We ran RPBE on r²SCAN geometries on Ru vacancy (V_Ru) in amorphous Ru$_{80}$P$_{20}$ (mean over sites) (remark: not checked against measurements; a learned potential made the glass; sites were chosen for an easy hop of the host's atom) and found that its vacancy hopping barrier through exchange with a neighbouring Ru atom is 0.92 eV.
We ran PBEsol on r²SCAN geometries on a vacancy of Ru in amorphous Ru37Ta37N26 (mean over sites) (remark: not checked against measurements; a learned potential made the glass; only 2 sites gave a value; sites were chosen for an easy hop of the host's atom) and found that its vacancy hopping barrier through exchange with a neighbouring Ru atom is 1.40 eV.